Calculated properties

When Ti2GeSi (space group C222) is calculated with PET-MAD-S 1.6 (machine-learned potential), the lowest optical phonon at the zone centre (negative if imaginary) is -132.4 cm⁻¹.

We ran BKS (force field) on α-cristobalite silica (space group P4₁2₁2) and found that its energy relative to the Fddd structure is 28.27 meV/atom.

When trigonal ZrHfCN (space group P3m1) is calculated with LDA, the density of states within about 0.2 eV of the Fermi level is 0.321 states/eV per atom and the mean Fermi velocity is 5.040 10⁵ m/s.

When a 2D sheet of BiSbSeTe₂ is calculated with GGA-PBE (remark: doubtful), the ionization potential is 5.20 eV.